Computed values

InAl2Sb3 (P3m1), neutral Al vacancy (site 2 of 2), 24-atom cell, from the pure elements | PBE+D3(BJ) (remark: doubtful: it includes the strain energy of another functional's geometry) | defect formation enthalpy ΔH_f 1.35 eV
AlGa (No. 6), neutral Ga-site vacancy (V(Ga)) (next to 5 Al and 7 Ga), supercell of 32 atoms, under gallium-rich conditions | DFT (r2SCAN) | defect formation enthalpy ΔH_f -0.02 eV
Al5As3GaP3 (No. 156), neutral Ga-on-Al antisite (Ga(Al)) (site 3 of 5), 48-atom simulation cell, with respect to the elemental phases | PET-MAD-S 1.6 (machine-learned potential) | defect formation enthalpy ΔH_f 0.36 eV
AlGa4InN6 (No. 8), neutral interstitial O (O(i)), 36-atom simulation cell, with respect to the elemental phases | SevenNet-l3i5 (machine-learned potential) (remark: doubtful) | defect formation enthalpy ΔH_f 1.16 eV
Sn3SiO8 (R-3), neutral Sn vacancy, 24-atom cell, from the pure elements | MACE-MPA-0 (machine-learned potential) | defect formation enthalpy ΔH_f 9.54 eV
AlAs3Ga2 (No. 8), neutral interstitial Li (Li(i)), biaxially strained by -1% in the (001) plane, supercell of 30 atoms, pure-element chemical potentials | PET-OMat-S (machine-learned potential) | defect formation enthalpy ΔH_f -0.21 eV
CsCl-type AlRu, neutral interstitial B (B(i)), supercell of 32 atoms, under aluminum-rich conditions | PET-OMAD-S (machine-learned potential) | defect formation enthalpy ΔH_f 0.90 eV
Bi2Sb4Te9, neutral Sb-site vacancy (V(Sb)) (site 1 of 4) in a sheet, 30-atom simulation cell, with respect to the elemental phases | DFT (r2SCAN) | defect formation enthalpy ΔH_f 2.03 eV
AlAs6B5 (No. 6), neutral As-site vacancy (V(As)) (site 4 of 6), 24-atom simulation cell, with respect to the elemental phases | PET-OMat-S (machine-learned potential) | defect formation enthalpy ΔH_f 2.25 eV
HfRu (No. 65), neutral Ru-site vacancy (V(Ru)), biaxially strained by -2% in the (110) plane, supercell of 32 atoms, ruthenium-rich | DFT (PBEsol) | defect formation enthalpy ΔH_f 2.29 eV
InLa2Ni2 (No. 127), neutral Ni-on-In antisite (Ni(In)), 30-atom simulation cell, with respect to the elemental phases | DFT (r2SCAN) | defect formation enthalpy ΔH_f 1.60 eV
C5Hf3NbTi (No. 8), neutral Ti-on-Hf antisite (Ti(Hf)) (site 1 of 3), 30-atom simulation cell, with respect to the elemental phases | DFT (PBEsol) | defect formation enthalpy ΔH_f 0.42 eV
O3RuSr (No. 63), neutral interstitial H (H(i)), 30-atom simulation cell, with respect to the elemental phases | DFT (PBE) | defect formation enthalpy ΔH_f -0.18 eV
N3NbTa2 (No. 26), neutral interstitial B (B(i)), 24-atom simulation cell, with respect to the elemental phases | DFT (PBE) | defect formation enthalpy ΔH_f 4.43 eV
Ge5N8Si (No. 6), neutral Ge-site vacancy (V(Ge)) (site 1 of 5), 28-atom simulation cell, with respect to the elemental phases | DFT (LDA) (remark: doubtful: it includes the strain energy of another functional's geometry) | defect formation enthalpy ΔH_f 9.90 eV
α-GeSe, neutral Ge interstitial (Ge(i)), supercell of 32 atoms, under selenium-rich conditions | rVV10 | defect formation enthalpy ΔH_f 2.39 eV